DFT results

| Compound | Space group | Theory | Result |
|---|---|---|---|
| C12H10Cl2N2O4Pd | P-1 | r²SCAN+rVV10 shifted to the HSE06 gap | refractive index at 589 nm (at 20° from a) 1.66; refractive index at 589 nm (at 37° from b) 1.97; refractive index at 589 nm (at 27° from c) 2.10 |
| Ba3CdGe2O8 | P-3m1 | r²SCAN shifted to the HSE06 gap | refractive index at 589 nm (across c) 1.86; refractive index at 589 nm (along c) 1.93 |
| Li3MnRhO6 | C2 | r²SCAN+U shifted to the HSE06 gap | refractive index at 589 nm (along b) 1.56; refractive index at 589 nm (at 37° from a) 1.88; refractive index at 589 nm (at 21° from c) 2.14 |
| ThPoS | Pnma | r²SCAN+rVV10 shifted to the HSE06 gap | refractive index at 589 nm (along a) 4.12; refractive index at 589 nm (along b) 4.30; refractive index at 589 nm (along c) 4.17 |
| GaNbO4 | I4_1md | r²SCAN shifted to the HSE06 gap | refractive index at 589 nm (across c) 2.24; refractive index at 589 nm (along c) 2.34 |
| Ag2SiTe3 | Cmc2_1 | r²SCAN+rVV10 shifted to the HSE06 gap | refractive index at 589 nm (along a) 3.57; refractive index at 589 nm (along b) 3.51; refractive index at 589 nm (along c) 2.90 |
| CsRb2TcCl8 | P2/m | r²SCAN+rVV10 shifted to the HSE06 gap | refractive index at 589 nm (along a) 1.39; refractive index at 589 nm (along b) 1.87; refractive index at 589 nm (perpendicular to the ab plane) 1.87 |
| KRuF6 | R-3m | r²SCAN shifted to the HSE06 gap | refractive index at 589 nm (across c) 1.67; refractive index at 589 nm (along c) 1.69 |